the gas-phase proton-transfer reaction ZnCl₂ + HI → ZnClI + HCl was studied in ωB97X-D3(BJ), where its activation entropy at 298 K and 1 bar (from separated reactants, singlet path) equals -119.8 J/(mol K) and its zero-point contribution to the activation enthalpy (from separated reactants, singlet path) equals -2.6 kJ/mol.
the aqueous cleavage of the Si-N bond of Si(NHSiH3)2(OH)-NHSiH3 (a cluster model of silicon nitride) by HF (3 further explicit waters, etchant at 1 mol/L, associative path) was studied in PBE0-D3(BJ)/SMD//B3LYP-D4 (remark: this method missed its lab check; the change with temperature is unreliable; ωB97M-V's Si-N barriers are far below those from measured etch rates), where its log10 of the Eyring rate per bond in s⁻¹ (80 °C, 1 mol/L of etchant) equals 3.5.
Within rev-vdW-DF2//r²SCAN+rVV10, the reaction SiH3CH3(g) → SiH2CH3* + H* (dissociative adsorption) at the two atoms of the upper terrace's last dimer (bare Si and bare Si) on clean vicinal Si(001)-2×1 with rebonded SB steps (4.73 nm² cell) (remark: r2SCAN+rVV10 missed its lab check on barriers; the steps were kept buckled, though a level form with spins is lower in some methods) is found to have a transition-state energy (relative to the separated reactants) of -0.10 eV and a reverse barrier of 1.88 eV.
The etch step *Hf + *OH + HF(g) → *Hf-F + H2O(g) (HF turning OH into H2O; once the site has reacted with 1 HF) on clean surface of amorphous HfO₂ (1.19 nm² cell) was studied in r²SCAN+rVV10 (remark: one patch of a glass that a learned potential made), where its Bader charge of the reacting O atom at the transition state equals -1.34 e, its Bader charge of the reacting F atom at the transition state equals -0.75 e and its Bader charge of the reacting H atom at the transition state equals 0.69 e.